{"formula": "amorphous SiO2 with 4.1 OH/nm²", "case": "tricarbonyl(trimethylenemethane)ruthenium adsorbed on a full inhibitor layer of butanoic acid (bound by nPrCOOH + OH* → C4H7O2* + H2O; 3.4 per nm²), 1.45 nm² cell, gas at 10 Pa", "xc": "transition-state theory on optB88-vdW//r²SCAN+rVV10", "remark": "not checked against measurements; one patch of a glass that a learned potential made; the slab has a lower form; with estimated vibrations", "log₁₀ of the equilibrium fractional surface coverage of the undissociated molecule at 250 °C, reactions excluded": -5.5}
{"formula": "clean (110) surface of molybdenum", "case": "MoO2Cl2 adsorbed on a full inhibitor layer of butylamine (bound by BuNH2 → C4H10N* + ½ H2; 5.9 per nm²), 1.54 nm² cell, gas at 10 Pa", "xc": "transition-state theory on optB88-vdW//r²SCAN+rVV10", "remark": "not checked against measurements; it binds more strongly between the inhibitors; the adsorbed precursor is ionized, so this holds only at about one per cell; with estimated vibrations", "log₁₀ of the equilibrium fractional surface coverage of the undissociated molecule at 400 °C, reactions excluded": -7.5}
{"formula": "bare TiN(100)", "case": "bis(ethylcyclopentadienyl)ruthenium adsorbed on a full inhibitor layer of HCOOH (bound by HCOOH → CHO2* + ½ H2; 5.6 per nm²), less one molecule per cell,, 1.78 nm² cell, gas at 10 Pa", "xc": "transition-state theory on optB88-vdW//r²SCAN+rVV10", "remark": "not checked against measurements; with estimated vibrations", "log₁₀ of the equilibrium fractional surface coverage of the undissociated molecule at 250 °C, reactions excluded": -4.7}
{"formula": "bare W(110)", "case": "MoOCl4 adsorbed on a full inhibitor layer of acetylacetone (enol) (bound by Hacac → C5H7O2* + ½ H2; 2.7 per nm²), 1.48 nm² cell, gas at 10 Pa", "xc": "transition-state theory on rev-vdW-DF2//r²SCAN+rVV10", "remark": "not checked against measurements; each molecule is taken to wait as the bound ion; the adsorbed precursor is ionized, so this holds only at about one per cell; with estimated vibrations", "log₁₀ of the equilibrium fractional surface coverage of the undissociated molecule at 400 °C, reactions excluded": -2.9}
{"formula": "hydroxylated monoclinic ZrO2(-111), with 4.5 bridging OH per nm²", "case": "MoOF4 adsorbed, 1.33 nm² cell, gas at 10 Pa", "xc": "transition-state theory on rev-vdW-DF2//r²SCAN+rVV10", "remark": "not checked against measurements; includes a rearrangement of the surface", "log₁₀ of the equilibrium fractional surface coverage of the undissociated molecule at 250 °C, reactions excluded": 0.0}
{"formula": "amorphous WO3 with 4.1 OH/nm² (model of the native oxide on W)", "case": "bis(tert-butylimido)bis(dimethylamido)molybdenum adsorbed, 1.46 nm² cell, gas at 10 Pa", "xc": "transition-state theory on optB88-vdW//r²SCAN+rVV10", "remark": "not checked against measurements; one patch of a glass that a learned potential made", "log₁₀ of the equilibrium fractional surface coverage of the undissociated molecule at 250 °C, reactions excluded": -2.8}
{"formula": "bare Co(0001)", "case": "tetrakis(dimethylamido)molybdenum adsorbed, 0.84 nm² cell, gas at 10 Pa", "xc": "transition-state theory on optB88-vdW//r²SCAN+rVV10", "remark": "not checked against measurements; crowded by its periodic images", "log₁₀ of the equilibrium fractional surface coverage of the undissociated molecule at 250 °C, reactions excluded": 0.0}
{"formula": "a-Si3N4 with 4.3 NH2/nm² and 4.3 NH/nm²", "case": "SnCl4 adsorbed, 1.16 nm² cell, gas at 10 Pa", "xc": "transition-state theory on ωB97M-V//r²SCAN+rVV10", "remark": "not checked against measurements; one patch of a glass that a learned potential made; the slab has a lower form", "log₁₀ of the equilibrium fractional surface coverage of the undissociated molecule at 250 °C, reactions excluded": -0.2}
{"formula": "model native oxide of Cu: Cu2O(100), bridging OH coverage 5.6 per nm²", "case": "butanal adsorbed, 1.43 nm² cell, gas at 10 Pa", "xc": "transition-state theory on r²SCAN+rVV10", "remark": "not checked against measurements", "log₁₀ of the equilibrium fractional surface coverage of the undissociated molecule at 250 °C, reactions excluded": -6.2}
{"formula": "aminated monoclinic HfO2(001), with 3.8 bridging NH2 and 3.8 bridging OH per nm²", "case": "aniline adsorbed, 1.06 nm² cell, gas at 10 Pa", "xc": "transition-state theory on r²SCAN+rVV10", "remark": "not checked against measurements; the slab has a lower form", "log₁₀ of the equilibrium fractional surface coverage of the undissociated molecule at 250 °C, reactions excluded": -4.8}
{"formula": "bare Ru(0001)", "case": "(ethylcyclopentadienyl)(pyrrolyl)ruthenium adsorbed on a full inhibitor layer of acetic acid (bound by AcOH → C2H3O2* + ½ H2; 7.6 per nm²), less one molecule per cell,, 1.57 nm² cell, gas at 10 Pa", "xc": "transition-state theory on optB88-vdW//r²SCAN+rVV10", "remark": "not checked against measurements; with estimated vibrations", "log₁₀ of the equilibrium fractional surface coverage of the undissociated molecule at 250 °C, reactions excluded": -7.4}
{"formula": "clean (111) surface of copper", "case": "bis(cyclopentadienyl)ruthenium adsorbed on a full inhibitor layer of ethanol (bound by EtOH → C2H5O* + ½ H2; 4.7 per nm²), 1.48 nm² cell, gas at 10 Pa", "xc": "transition-state theory on rev-vdW-DF2//r²SCAN+rVV10", "remark": "not checked against measurements; the inhibitors move aside, over an unknown barrier; with estimated vibrations", "log₁₀ of the equilibrium fractional surface coverage of the undissociated molecule at 250 °C, reactions excluded": -8.8}
{"formula": "amorphous Ta2O5 with 4.7 OH/nm²", "case": "HfCl4 adsorbed on a full inhibitor layer of acetylacetone (enol) (bound by Hacac + OH* → C5H7O2* + H2O; 3.1 per nm²), 1.27 nm² cell, gas at 10 Pa", "xc": "transition-state theory on HSE06-D3(BJ)//r²SCAN+rVV10", "remark": "not checked against measurements; one patch of a glass that a learned potential made; the slab has a lower form; with estimated vibrations", "log₁₀ of the equilibrium fractional surface coverage of the undissociated molecule at 250 °C, reactions excluded": 0.0}
{"formula": "amorphous Al2O3 with 7.2 OH/nm²", "case": "MoCl5 adsorbed on a full inhibitor layer of benzotriazole (bound by benzotriazole + OH* → C6H4N3* + H2O; 3.6 per nm²), 1.11 nm² cell, gas at 10 Pa", "xc": "transition-state theory on optB88-vdW//r²SCAN+rVV10", "remark": "not checked against measurements; one patch of a glass that a learned potential made; the slab has a lower form; with estimated vibrations", "log₁₀ of the equilibrium fractional surface coverage of the undissociated molecule at 400 °C, reactions excluded": -7.1}